Computed values

We ran PBEsol on HSE06 geometries on C on N's site next to a vacancy of B in BN (F-43m) (charge -1, spin 1/2, about Cs symmetry, nucleus: B with 4 N at 1.50 to 1.58 Å, 1.5 Å from the atom with the most spin, mean of 2 alike) and found that its isotropic ¹¹B hyperfine coupling a is -9.39 MHz, its axial ¹¹B hyperfine coupling b (A∥ = a + 2b) is 1.60 MHz, its quadrupole coupling eQVzz/h of ¹¹B is -0.67 MHz and its net spin on the atom (in its Voronoi cell) is -0.001 electrons.